Computed values

ωB97M-V//ωB97X-D3(BJ) run on ligand-exchange pathway from MoHF5 + SiH4 to MoH2F4 + SiH3F in the gas phase (remark: not checked against measurements; a species has a lower, rearranged form) finished: ΔHr(T = 298 K) = -77.6 kJ mol⁻¹, ΔrG(100 °C, 1 bar) = -84.3 kJ mol⁻¹, ΔrG(200 °C, 1 bar) = -86.2 kJ mol⁻¹, ΔrG(300 °C, 1 bar) = -88.0 kJ mol⁻¹, ΔrG(400 °C, 1 bar) = -89.9 kJ mol⁻¹
PBEsol on r2SCAN geometries run on TiSi2 (Cmcm), In migration by the vacancy mechanism, on Si's site, paired with a vacancy of Si, axes a < c < b (remark: not checked against measurements) finished: Eb(solute–vacancy), with Eb > 0 for attraction = 0.22 eV